[SG4] Mo4Te5S3 (Cm) (remark: doubtful: it includes the strain energy of another functional's geometry): energy of mixing from MoS2 and MoTe2 in the R3m structure = 17.36 meV/atom